Calculated properties

DFT-PBEsol predicts that HfLaRh2 (space group P4/mmm) has a B0 of 132 GPa. MACE-MPA-0 (machine-learned potential) predicts that O8Sc4Sn (space group C2/m) has a B0 of 118 GPa. MACE-MPA-0 (machine-learned potential) predicts that NiTa2V3 (space group R-3m) has a B0 of 195 GPa. PET-OMat-S (machine-learned potential) predicts that BaCd4La (space group F-43m) has a B0 of 35 GPa. DFT-PBEsol predicts that AuC2GeHf4 (space group P-6m2) has a B0 of 170 GPa. SevenNet-l3i5 (machine-learned potential) gives BiLu2Te (space group R-3m) a B0 of 47 GPa. PET-OMAD-S (machine-learned potential) predicts that AlCu3 (space group P63/mmc) has a B0 of 132 GPa. BEEF-vdW gives RbCd4P2As (space group R-3m) a B0 of 36 GPa.